DFT results

unpassivated, adsorbate-free p(2x2) Ge(100) with asymmetric surface dimers, reaction SnCl4 → SnCl3* + Cl*, A = 1.28 nm², P = 10 Pa / transition-state theory on rev-vdW-DF2//r2SCAN+rVV10 (remark: this method missed its lab check on sticking probabilities; a lower path may exist; an upper limit; no saddle was found; with estimated vibrations) / log10 of the net rate per site in s⁻¹, ignoring competing reactions (150 °C): 4.2 / log10 of the net rate per site in s⁻¹, ignoring competing reactions (250 °C): 4.2 / log10 of the net rate per site in s⁻¹, ignoring competing reactions (350 °C): 4.1 / log10 of the net rate per site in s⁻¹, ignoring competing reactions (450 °C): 4.0
iPrOH adsorbed on a free monolayer of MoS2, with one top S in 16 missing, undissociated, 0.72 molecules/nm² / HSE06-D3//r2SCAN+rVV10 (remark: not checked against measurements) / adsorption energy (negative if bound): -0.49 eV
Sn-doped Sr₂TiO₄ (Ruddlesden-Popper phase, 2 Ti replaced per 4 formula units), lowest arrangement found, stress-free, space group Cmmm, the ideal Ruddlesden-Popper cell's axes a ≤ b, single domain at 0 K and fixed strain / r2SCAN+rVV10 with PBEsol's Born charges and ε∞ (remark: this method missed its lab check; its symmetry isn't settled) / lowest principal static permittivity: 16.2 / middle principal static permittivity: 28.8 / highest principal static permittivity: 29.3
diamond cubic Si [Fd-3m], As on Si's site next to interstitial C, charge -1, Cs symmetry, atom: the defect's C, with 2 Si and 1 As as neighbours / r2SCAN / on-site force constant (stiffest axis, with all other atoms held): 35.0 eV/Å² / on-site force constant (middle axis, with all other atoms held): 21.6 eV/Å² / on-site force constant (softest axis, with all other atoms held): 2.19 eV/Å²
unsupported (010) nanosheet comprising 3 cationic layers of orthorhombic Pca21-ZrO₂, polar axis: c, adsorbates: none / r2SCAN+rVV10 (remark: this method missed its lab check; it may have no barrier to the lower form; only metastable) / change from the bulk in the spacing between cation layers 1 and 2 (counted from the face with the higher vacuum level): -1.6 % / change from the bulk in the spacing between cation layers 2 and 3 (counted from the face with the higher vacuum level): -1.6 %
crystalline SnBr₄, crystalline molecular solid, P21/c symmetry, primitive-cell Z = 4 / rev-vdW-DF2 (remark: this method missed its lab check on differences between like compounds; melting and decomposition are ignored; this functional's sublimation energies depend on the pseudopotentials) / log10 of the vapor pressure in Pa (-25 °C): 0.3 / log10 of the vapor pressure in Pa (25 °C): 2.5 / log10 of the vapor pressure in Pa (75 °C): 4.0 / sublimation temperature at a vapor pressure of 1 Torr: 289 K
amorphous In-Ga-Zn oxide (In:Ga:Zn = 10:1:1), O atom (bonded to 3 In and 1 Zn; 3.96 Å from the defect) at an O vacancy holding one H (charge +1; as H on metal; the missing O was bonded to 3 In; nearest metals In at 2.1 Å, In at 2.3 Å, In at 2.4 Å, In at 2.9 Å and Zn at 3.2 Å) / LAK on r2SCAN geometries (remark: such values missed their lab check; a learned potential made the glass) / quadrupole coupling C_Q of ¹⁷O: 2.30 MHz
α-quartz SiO2(0001) with 9.7 geminal silanols per nm², C atom (in C12H33N4Zr; bonded to 3 H and C; C-C 1.51 Å) of reacted Zr(NEtMe)4 (turned into C12H33N4Zr (with H from the slab, on O)), coverage 0.70 per nm² / PBEsol ΔSCF on r2SCAN+rVV10 geometries (remark: its lab check passed, but had no case like this; other products may be lower) / core-level C 1s binding energy (from the vacuum level of the adsorbate-free surface, calibrated to one measured line): 290.63 eV
clean (0001) surface of ruthenium, reaction Ru(tmm)(CO)3 → Ru(tmm)(CO)2* + CO* (Ru(tmm)(CO)3 = tricarbonyl(trimethylenemethane)ruthenium) at a full inhibitor layer of pyridine (bound by pyridine → pyridine*; 2.5 per nm²), lateral cell area: 1.57 nm² / rev-vdW-DF2//r2SCAN+rVV10 (remark: not checked against measurements; the inhibitors move aside, over an unknown barrier) / reaction energy (from the separated reactants to the adsorbed products): -0.61 eV
an extra Co atom in amorphous GeSe2, mean over cells' lowest sites / r2SCAN (remark: not checked against measurements; a learned potential made the glass; the guest binds to a flaw of the glass in some cells; charge or spin leaves the guest in some cells) / transition level above valence band (0/-1): 1.03 eV
substitutional defect Ge_Sn in an unsupported SnO sheet one monolayer thick / rev-vdW-DF2 (remark: not checked against measurements) / formation energy when neutral (from diamond-structure Ge and α-Sn): 0.38 eV
amorphous indium-zinc oxide (1:1 In:Zn), O atom (bonded to 1 In and 3 Zn; 3.12 Å from the defect) at interstitial H (charge -1; as a hydroxyl; nearest metals Zn at 2.5 Å, Zn at 2.5 Å, Zn at 2.6 Å, In at 2.6 Å and In at 2.6 Å) / LAK on r2SCAN geometries (remark: such values missed their lab check; a learned potential made the glass; metals trap two of the electrons, and in HSE06 such forms are almost never as stable as charge +1) / quadrupole coupling C_Q of ¹⁷O: 1.67 MHz
t-ZrO₂:Gd (P42/nmc) with 6.25% Gd on the cation sublattice and 1.56% charge-compensating V_O on the O sublattice, film constrained in plane to the (001) net of the polar phase, biaxially strained by -2%, own lowest-energy orientation, alloy modeled by one Zr₃₀Gd₂O₆₃ SQS / r2SCAN+rVV10 / density: 6.349 g/cm³ / effective polar phonon frequency: 252 cm-1
exchange reaction MoOCl₄(g) + AlH(CH₃)₂(g) → MoH(O)Cl₃(g) + Al(CH₃)₂Cl(g) / PW6B95-D3(BJ)//ωB97X-D3(BJ) (remark: not checked against measurements; a lower saddle may exist) / transition-state enthalpy at 298 K (relative to the separated reactants, singlet path, step 2 of 2): -114.1 kJ/mol
gaseous WH2Cl⁺, triplet, cation of: chlorodihydridotungsten / ωB97X-D3(BJ) / W-H distance (center to ligand): 1.681 Å / W-Cl distance: 2.144 Å / Cl-W-H angle: 111 degrees / H-W-H angle: 114 degrees
clean copper (111) surface, reaction BCl3 → BCl2* + Cl* (dissociative adsorption), 0.88 nm² slab cell / r2SCAN+rVV10 / B-Cl distance at the transition state (a bond that the reaction breaks): 2.22 Å / lower bound on the transition state's imaginary frequency: 192 cm-1
gas-phase ion-pair formation e⁻ + ZnMe2(PMe3) → ZnMe(PMe3)⁺ + CH3⁻ + e⁻ / r2SCAN-D4//ωB97X-D3(BJ) (remark: not checked against measurements) / thermochemical threshold energy at 0 K: 7.46 eV
h-boron nitride, Ce-on-B substitution (Ce_B) / HSE06 (remark: less sure for a partly filled d or f shell; a charge may not be stable; the host's gap may be too narrow; not checked against measurements) / transition level above valence band (-1/-2): 5.47 eV / transition level below conduction band (-1/-2): 0.05 eV
gas-phase dissociative ionization e⁻ + Ta(OMe)3 → Ta(OMe)2⁺ + OCH3 + 2 e⁻ / ωB97M-V//ωB97X-D3(BJ) (remark: not checked against measurements; a ground state's spin is unsure) / thermochemical threshold energy at 0 K: 11.40 eV
gaseous Mo(CO)(PF3), name: carbonyl(trifluorophosphine)molybdenum / ωB97X-D3(BJ) (remark: a ground state's spin is unsure) / zero-point energy: 0.507 eV / lowest harmonic wavenumber: 12 cm-1 / highest harmonic wavenumber: 2003 cm-1
the reaction CHCHC* + O* → CCHC* + OH* on Rh(111) / optB88-vdW//rev-vdW-DF2 (remark: not checked against measurements) / reaction energy (each species adsorbed separately): 0.57 eV
β-silicon nitride [P6₃/m, No. 176], pair made of a N monovacancy and a Ti-on-Si substitution (V_N–Ti_Si), charge 0, spin 1/2, on the N site with 3 Si at a mean 1.73 Å, about Cs symmetry, nucleus: Si with 4 N at 1.71 to 1.74 Å, 3.17 Å from the atom with the most spin, mean of 2 alike / PBEsol on HSE06 geometries (remark: the isotropic part lacks core polarization) / isotropic ²⁹Si hyperfine coupling a: -9.33 MHz / axial ²⁹Si hyperfine coupling b (A∥ = a + 2b): -0.36 MHz
entrance-channel complex of the gas-phase ZnCl₂ + HCOOH → Zn(HCOO)Cl + HCl protolysis, S = 0 / ωB97M-V//ωB97X-D3(BJ) (remark: not checked against measurements) / enthalpy at 298 K relative to the separated reactants: -78.2 kJ/mol
clean NiAl(110) slab, Cl atom (bonded to W, and to Al of the surface; one of 4 alike) of intact adsorbed WCl5, adsorbed at a surface density of 1.08 × 10¹⁴ per cm² / r2SCAN ΔSCF on r2SCAN+rVV10 geometries (remark: its lab check passed, but had no case like this; may include a change of magnetic state) / core-level Cl 2p3/2 binding energy (from the Fermi level, calibrated to one measured line): 198.68 eV
amorphous In-Ga-Zn oxide (In:Ga:Zn = 4:1:1), O atom (bonded to 2 In and 1 Ga; 2.68 Å from the defect) at an O vacancy holding one H (charge -1; as H on metal; the missing O was bonded to 1 In and 2 Ga; nearest metals Zn at 1.7 Å, In at 1.8 Å, In at 2.3 Å, In at 2.4 Å and Ga at 3.5 Å) / LAK on r2SCAN geometries (remark: such values missed their lab check; a learned potential made the glass; metals trap two of the electrons, and in HSE06 such forms are almost never as stable as charge +1) / quadrupole coupling C_Q of ¹⁷O: 5.03 MHz
reduced-density amorphous InGaZnO₄ (ρ = 5.53 g cm⁻³), 96 O atoms, defect-free quenched configuration #8 / r2SCAN (remark: not checked against measurements; a learned potential made the glass) / mean initial-state O 1s binding-energy shift (of the 11 bonded to 2 Ga and 1 Zn, relative to the mean of all): 0.21 eV / mean initial-state O 1s binding-energy shift (of the 7 bonded to 1 Ga and 2 Zn, relative to the mean of all): -0.26 eV / mean initial-state O 1s binding-energy shift (of the 4 bonded to 1 Ga and 3 Zn, relative to the mean of all): 0.24 eV / mean initial-state O 1s binding-energy shift (of the 4 bonded to 2 In and 1 Ga, relative to the mean of all): 0.07 eV / mean initial-state O 1s binding-energy shift (of the 3 bonded to 2 In and 2 Ga, relative to the mean of all): 0.30 eV / mean initial-state O 1s binding-energy shift (of the 3 bonded to 2 In, 1 Ga and 1 Zn, relative to the mean of all): -0.14 eV
substitutional Sb on Si sites at the (110) twin boundary of MnP-type NiSi, 0.68 nm² per solute atom / PBEsol (remark: not checked against measurements) / segregation energy from a substitutional site in bulk NiSi (negative if bound) (most stable site): -0.19 eV
Pca21-phase Hf₀.₅Zr₀.₅O₂ doped with 6.25% Al and 6.25% Gd (cation-site basis) and containing 3.12% compensating O vacancies (O-site basis), stress-free, Hf₁₄Zr₁₄Al₂Gd₂O₆₂ SQS supercell, one configuration / r2SCAN (remark: linear only in small fields) / mean static permittivity (at fixed strain): 29.6 / static permittivity along the long axis a (at fixed strain): 21.0 / static permittivity along b (at fixed strain): 28.3 / static permittivity along the polar axis c (at fixed strain): 39.4
(0001)-oriented WZ AlN between two shorted SrRuO₃(001) electrodes terminated by RuO₂ planes, 8 cation planes thick, cubic perovskite SrRuO3 strained to fit the film, single domain, at the interface that the polarization points away from / r2SCAN+rVV10 (remark: not checked against measurements; an electrode reconstructed; an interface reacted) / areal density of contacts from the film's N to the electrode's Sr: 5.3 per nm² / shortest length of contacts from the film's N to the electrode's Sr: 2.79 Å / mean length of contacts from the film's N to the electrode's Sr: 2.90 Å / areal density of contacts from the film's Al to the electrode's Ru: 9.3 per nm² / shortest length of contacts from the film's Al to the electrode's Ru: 2.86 Å / mean length of contacts from the film's Al to the electrode's Ru: 3.01 Å
gas-phase ion-pair dissociation e⁻ + TeOCl → TeCl⁺ + O⁻ + e⁻ / PBE0-D3(BJ)//ωB97X-D3(BJ) (remark: not checked against measurements) / thermochemical threshold energy at 0 K: 11.03 eV
gas-phase reaction [LiEt]2 → 2 LiEt / a collision-limit estimate on r2SCAN-D4//PBE0-D3(BJ) (remark: not checked against measurements) / log10 of an upper bound on the high-pressure rate constant in s⁻¹ (200 °C): -3.1 / log10 of an upper bound on the high-pressure rate constant in s⁻¹ (300 °C): 0.6 / log10 of an upper bound on the high-pressure rate constant in s⁻¹ (400 °C): 3.3
silicon dangling bond back-bonded to three silicon atoms near the interface of HfO₂ with Si(001), 0.6 Å into the Si from interface 1, the upper (001) face of Si against HfO2, total charge 0, reaction: Si• + H2O → Si-OH + H / r2SCAN+rVV10 (remark: one path at one site in one model; the released atom ends up bonded, not free; an end point may not be fully relaxed; more than one step, with one saddle converged; not checked against measurements) / energy of the transition state relative to the neutral dangling bond alone and H2O in the gas: 0.98 eV